Computed values

formula  space group  system  functional  remark  result
Pb3S2Se  Immm  -  optPBE-vdW  doubtful  average electron effective mass 0.15 m_0
hexagonal Sc3O  No. 193  neutral O vacancy defect (v_O), 24-atom supercell, O-rich conditions  PBEsol  -  energy of formation 6.16 eV
monoclinic YSc2InN4  No. 12  neutral N vacancy defect (v_N) (next to 1 In, 4 Sc and 1 Y), vs. pure elements, 32 atoms/cell  SevenNet-0+D3(BJ) (machine-learned potential)  -  energy of formation 3.57 eV
tetragonal Ta3Au2  No. 139  -  PET-MAD-S 1.6 (machine-learned potential)  -  cell volume per atom 17.5 Å3/atom
HfNiSi3  Cmmm  (100) surface, 3.9 Å film  HSE06  -  work function 4.71 eV
TiMo2SiC4  P3m1  -  r2SCAN+SOC  doubtful: it includes the strain energy of another functional's geometry  E_form 0.08 eV per atom
Sr4RuGaO8  Cmmm  neutral O vacancy (next to 1 Ga), 28-atom cell  HLE16  not the ground state  total spin moment per cell 4 Bohr magnetons; maximum atom-resolved spin moment 1.534 Bohr magnetons
Pd2AuBi  -  (110) film, roughly 9 Å in thickness, outermost Au sites occupied by Pt  HSE06  doubtful  DOS near EF (about ±0.2 eV) 0.344 states/eV per atom
tetragonal CsNa2SbSe4  No. 121  As at the Se position (As_Se), 1 in every 16 substituted  r²SCAN  -  total spin moment per cell 1 Bohr magnetons; maximum atom-resolved spin moment 0.479 Bohr magnetons
tetragonal Zn3Al2Sn3N8  No. 81  neutral Sn vacancy defect (v_Sn) (site 2 of 2), vs. pure elements, 32 atoms/cell  LDA  doubtful: it includes the strain energy of another functional's geometry  energy of formation 7.23 eV
rhombohedral Sc4Rh2AuCu  No. 166  -  r²SCAN  -  cell length a 4.609 Å; c-axis length 22.66 Å
rhombohedral CaMgTi2O6  No. 146  Ag at the Mg position (Ag_Mg), 1 in every 4 substituted  HSE06  doubtful: it includes the strain energy of another functional's geometry  substitution energy 6.80 eV
W2Co3Pt4  C2/m  -  HSEsol  -  calculated band gap 0.00 eV
Zr3Ni2Si4  C2/m  neutral Si vacancy (4-fold site), 27-atom cell  r²SCAN  -  average nearest-neighbor outward relaxation at the defect site -0.037 Å; displacement d_max of the most displaced host atom 0.150 Å
orthorhombic InAlAsSb(100)  No. 59  12.5 Å thick film  PBEsol  -  nearest-neighbor distance averaged over all atoms 2.712 Å; slab thickness d between the centres of the outermost atoms 10.82 Å; min. internuclear distance 2.539 Å
Pt4Cu5  I4/mmm  (100) surface, 11.8 Å film  MEAM (force field)  -  surface energy σ 1.75 J/m^2